According to r²SCAN, BaMgCu (space group P4/nmm) has a D_calc of 4.106 g/cc, an avg. NN distance rNN of 2.952 Å, an a-axis lattice constant of 4.356 Å, a unit-cell edge length c of 9.597 Å and a mean Cu-site bond distance (CN = 4) of 2.734 Å. According to r²SCAN, CuGePS (space group R3m, No. 160) has a D_calc of 4.420 g/cc, an avg. NN distance rNN of 2.215 Å, an a-axis lattice constant of 3.747 Å, a unit-cell edge length c of 18.46 Å and a mean S-site bond distance (CN = 4) of 2.266 Å.